Calculated properties

1. Mo1 Rh2 Zn1 [#139]: PET-OMAD-S (machine-learned potential) C44 109.4 GPa, Poisson's ratio from the Hill-averaged bulk and shear moduli 0.326, longitudinal wave speed c_L in a polycrystal 5.717 km s⁻¹, v_t (polycrystal) 2.905 km s⁻¹, θ_D^el 404.2 K
2. Ga2 N5 Y3 [#160]: MACE-MPA-0 (machine-learned potential) C44 14.26 GPa, Poisson's ratio from the Hill-averaged bulk and shear moduli 0.385, longitudinal wave speed c_L in a polycrystal 5.166 km s⁻¹, v_t (polycrystal) 2.233 km s⁻¹, θ_D^el 297.9 K